{"compound": "clean (010) face of orthorhombic NiSi (Pnma, shortest axis b)", "system": "B atom (bonded to 3 Cl, and to Si of the surface) of intact adsorbed BCl3, coverage 0.89 per nm²", "method": "PBEsol ΔSCF on r2SCAN+rVV10 geometries", "remark": "not checked against measurements; the thin slab distorts; the surface is metastable, as it has a lower form; at best metastable, as a reacted form is lower", "B 1s BE shift from B with 3 bonded Cl neighbors in BCl3 vapor (WF of the adsorbate-free surface added) [eV]": -3.76}
{"compound": "zinc-blende boron nitride", "system": "complex formed by H at an interstitial site and H at an interstitial site (H_i–H_i), charge 0, atom: B with 4 N at 1.54 to 1.61 Å, 1.6 Å from the defect", "method": "HSE06 ΔSCF on r2SCAN geometries", "remark": "such values missed their lab check, which had only other elements", "B 1s core-level binding energy shift from the defect-free crystal [eV]": 0.28}
{"compound": "diamond-cubic Ge", "space_group": "Fd-3m", "system": "B on Ge's site next to interstitial F, at the measured lattice, charge 0, atom: B with 1 F at 1.50 Å and 3 Ge at 2.13 to 2.14 Å, part of the defect", "method": "PBEsol ΔSCF on r2SCAN geometries", "remark": "such values missed their lab check, which had only other elements; one k-point can split like atoms by about 0.3 eV", "B 1s core-level binding energy shift relative to substitutional B on the Ge site in charge state -1 [eV]": 1.32}
{"compound": "am-Al2O3 with a surface OH concentration of 7.2 per nm²", "system": "B atom (bonded to 3 H, and to O of the surface) of intact adsorbed BH3, coverage 0.90 per nm²", "method": "r2SCAN ΔSCF on r2SCAN+rVV10 geometries", "remark": "not checked against measurements; one small patch, and a learned potential made the glass; the surface is metastable, as it has a lower form; a bond of the surface opens", "B 1s BE shift from B with 3 bonded H neighbors in BH3 vapor [eV]": -3.95, "B 1s initial-state shift vs. B bound to 3 H in BH3(g) [eV]": -1.55, "core-hole screening part of the B 1s CLS relative to B coordinated to 3 H in an isolated BH3 molecule [eV]": -2.40}
{"compound": "4H-silicon carbide", "system": "complex formed by a B dopant on a Si site and a N dopant on a C site (B_Si–N_C), 4H polytype, charge 0, on the Si site with 4 C at 1.89 to 1.90 Å and the C site with 4 Si at 1.88 to 1.90 Å, atom: B with 3 C at 1.66 Å, part of the defect", "method": "PBEsol ΔSCF on r2SCAN geometries", "remark": "such values missed their lab check, which had only other elements", "B 1s core-level binding energy shift relative to substitutional B on the Si site in charge state -1 [eV]": 1.01}
{"compound": "cubic boron arsenide", "system": "Ti dopant on a B site (Ti_B), charge +1, atom: B with 4 As at 2.07 to 2.11 Å and 1 Ti at 2.70 Å, 2.7 Å from the defect", "method": "HSE06 ΔSCF on r2SCAN geometries", "remark": "such values missed their lab check, which had only other elements", "B 1s core-level binding energy shift from the defect-free crystal [eV]": 0.61}
{"compound": "surface-hydroxylated m-HfO2(-111) (2.3 OH_t and 2.3 OH_br per nm²)", "system": "B atom (bonded to 4 H and B; one of 2 alike) of intact adsorbed B2H6, coverage 0.76 per nm²", "method": "r2SCAN ΔSCF on r2SCAN+rVV10 geometries", "remark": "not checked against measurements; at best metastable, as a reacted form is lower", "B 1s core-electron binding energy shift (ΔCEBE) relative to B bound to 4 H and B in an isolated B2H6 molecule [eV]": -1.23, "initial-state B 1s binding energy shift with respect to B bound to 4 H and another B in gaseous B2H6 [eV]": 0.14, "core-hole screening contribution to the B 1s binding energy shift with respect to B bound to 4 H and another B in gaseous B2H6 [eV]": -1.37}
{"compound": "diamond cubic Si", "space_group": "Fd-3m", "system": "As on Si's site next to B on Si's site, charge 0, atom: B with 3 Si at 2.09 Å and 1 As at 2.19 Å, part of the defect", "method": "HSE06 ΔSCF on r2SCAN geometries", "remark": "such values missed their lab check, which had only other elements; one k-point can split like atoms by about 0.3 eV", "B 1s core-level binding energy shift relative to substitutional B on the Si site in charge state -1 [eV]": 0.99}
{"compound": "alpha-quartz SiO2", "space_group": "P3221", "system": "B on Si's site next to interstitial H, charge 0, atom: B with 3 O at 1.37 to 1.38 Å, part of the defect", "method": "PBEsol ΔSCF on r2SCAN geometries", "remark": "such values missed their lab check, which had only other elements", "B 1s core-level binding energy shift relative to substitutional B on the Si site in charge state -1 [eV]": 1.42}
{"compound": "zinc-blende SiGe", "space_group": "F-43m", "system": "complex formed by a B dopant on a Ge site and O at an interstitial site (B_Ge–O_i), an ordered alloy, charge -1, atom: B with 1 O at 1.41 Å and 3 Si at 2.09 Å, part of the defect", "method": "HSE06 ΔSCF on r2SCAN geometries", "remark": "such values missed their lab check, which had only other elements; one k-point can split like atoms by about 0.3 eV", "B 1s core-level binding energy shift relative to substitutional B on the Ge site in charge state -1 [eV]": 0.76}
{"compound": "beta-silicon nitride", "system": "complex formed by a B dopant on a Si site and an O dopant on a N site (B_Si–O_N), charge 0, on the N site with 3 Si at 1.73 Å, atom: B with 3 N at 1.47 to 1.51 Å, part of the defect", "method": "HSE06 ΔSCF on r2SCAN geometries", "remark": "such values missed their lab check, which had only other elements", "B 1s core-level binding energy shift relative to substitutional B on the Si site in charge state -1 [eV]": 0.65}
{"compound": "AlN (aluminum nitride)", "system": "complex formed by a B dopant on an Al site and an O dopant on a N site (B_Al–O_N), charge +1, atom: B with 3 N at 1.53 Å, part of the defect", "method": "PBEsol ΔSCF on r2SCAN geometries", "remark": "such values missed their lab check, which had only other elements", "B 1s core-level binding energy shift relative to substitutional B on the Al site in charge state 0 [eV]": 0.59}
{"compound": "h-BN on monolayer WSe2", "system": "B atom (bonded to 3 N at 1.44 Å; 5.1 Å into the h-BN from the interface) in a stack", "method": "PBEsol ΔSCF on HSE06+D3(BJ) geometries", "remark": "atoms' shifts narrowly missed their lab check; one small model of the interface", "core-level B 1s binding-energy shift (relative to the mean line inside the h-BN) [eV]": 0.00, "initial-state part of the B 1s shift (relative to the mean line inside the h-BN) [eV]": 0.00, "final-state (screening) part of the B 1s shift (relative to the mean line inside the h-BN) [eV]": 0.00}
{"compound": "O-covered Ir(111) (0.25 ML, fcc sites, 2×2)", "system": "B atom (in B2H4; bonded to 2 H and B, and to O and Ir of the surface) of reacted B2H6 (split into B2H4 (on Ir and O) and 2 × H (on Ir)), coverage 0.98 per nm²", "method": "r2SCAN ΔSCF on r2SCAN+rVV10 geometries", "remark": "not checked against measurements; other products may be lower", "B 1s XPS chemical shift vs. B bonded to 4 H and B in B2H6 vapor with the adsorbate-free substrate's work function added [eV]": -1.23, "ΔBE_initial(B 1s) vs B bonded to 4 H and B in gas-phase B2H6 (adsorbate-free surface WF added) [eV]": 2.11, "final-state relaxation component of the B 1s chemical shift referenced to B bonded to 4 H and B in the free B2H6 molecule after adding the work function of the surface without the adsorbate [eV]": -3.34}
{"compound": "O(2×2)/Ru(0001) surface with hcp-site O at 1/4 ML coverage", "system": "B atom (bonded to 3 F, and to O of the surface) of intact adsorbed BF3, coverage 0.99 per nm²", "method": "PBEsol ΔSCF on r2SCAN+rVV10 geometries", "remark": "not checked against measurements", "B 1s BE shift from B with 3 bonded F neighbors in BF3 vapor (WF of the adsorbate-free surface added) [eV]": -4.31}
{"compound": "wurtzite GaN", "space_group": "P63mc", "system": "As on N's site next to B on Ga's site, charge 0, atom: B with 3 N at 1.63 to 1.65 Å and 1 As at 2.02 Å, part of the defect", "method": "PBEsol ΔSCF on r2SCAN geometries", "remark": "such values missed their lab check, which had only other elements", "B 1s core-level binding energy shift relative to substitutional B on the Ga site in charge state 0 [eV]": -0.75}
{"compound": "pristine RuAl(110)", "system": "B atom (bonded to 4 H and B) of intact adsorbed B2H6, coverage 1.00 per nm²", "method": "RPBE ΔSCF on r2SCAN+rVV10 geometries", "remark": "not checked against measurements; at best metastable, as a reacted form is lower; a charge-transfer final state, so the main line may lie higher", "B 1s XPS chemical shift vs. B bonded to 4 H and B in B2H6 vapor with the adsorbate-free substrate's work function added [eV]": -2.69}
{"compound": "pristine C54 TiSi2(001)", "system": "B atom (bonded to 4 H and B, and to Ti of the surface) of intact adsorbed B2H6, coverage 0.64 per nm²", "method": "r2SCAN ΔSCF on r2SCAN+rVV10 geometries", "remark": "not checked against measurements; the thin slab distorts; the surface is metastable, as it has a lower form; at best metastable, as a reacted form is lower", "B 1s XPS chemical shift vs. B bonded to 4 H and B in B2H6 vapor with the adsorbate-free substrate's work function added [eV]": -3.14, "ΔBE_initial(B 1s) vs B bonded to 4 H and B in gas-phase B2H6 (adsorbate-free surface WF added) [eV]": 0.93, "final-state relaxation component of the B 1s chemical shift referenced to B bonded to 4 H and B in the free B2H6 molecule after adding the work function of the surface without the adsorbate [eV]": -4.07}
{"compound": "bare Cu(111)", "system": "B atom (bonded to 3 H, and to 3 Cu of the surface) of intact adsorbed BH3, coverage 1.14 per nm²", "method": "PBEsol ΔSCF on r2SCAN+rVV10 geometries", "remark": "not checked against measurements", "B 1s BE shift from B with 3 bonded H neighbors in BH3 vapor (WF of the adsorbate-free surface added) [eV]": -5.16}
{"compound": "bare NiAl(110)", "system": "B atom (bonded to 3 H, and to 2 Ni and Al of the surface) of intact adsorbed BH3, coverage 1.08 per nm²", "method": "RPBE ΔSCF on r2SCAN+rVV10 geometries", "remark": "not checked against measurements", "B 1s BE shift from B with 3 bonded H neighbors in BH3 vapor (WF of the adsorbate-free surface added) [eV]": -5.16}